Simulation summary

transition-state theory on HSE06-D3(BJ)//r2SCAN+rVV10 run on amorphous SiO2 film surface with an areal OH density of 4.1/nm², reaction O-H* + Hf(NMe2)4 → O-Hf(NMe2)3* + HNMe2 (Hf(NMe2)4 = tetrakis(dimethylamido)hafnium) at a full inhibitor layer of pivalic acid (bound by tBuCOOH + OH* → C5H9O2* + H2O; 2.8 per nm²), 10 Pa gas pressure, 1.45 nm² cell (remark: not checked against measurements; an unconfirmed saddle; one patch of a glass that a learned potential made; the slab has a lower form; with estimated vibrations) finished: Arrhenius activation energy referenced to the adsorbed state at 250 °C = 0.65 eV, log10 of the rate constant from the adsorbed state in s⁻¹ at 250 °C = 1.5, log kb (base 10, backward reaction, s⁻¹) at 250 °C = 10.0, log10 of the reactive uptake coefficient at 250 °C = -11.4